am-InGaZnO4, O atom (bonded to 1 In, 1 Ga and 1 Zn; 1.73 Å from the defect) at an O vacancy holding two H (charge +2; as one H on metal and a hydroxyl; the missing O was bonded to 2 In, 1 Ga and 1 Zn; nearest metals In at 2.0 Å, Zn at 2.1 Å, Ga at 2.3 Å, In at 2.8 Å and Zn at 3.2 Å) by HSE06 on r²SCAN geometries (remark: such values missed their lab check; a learned potential made the glass; the sign means little, as η is near 1) → quadrupole coupling C_Q of ¹⁷O 4.15 MHz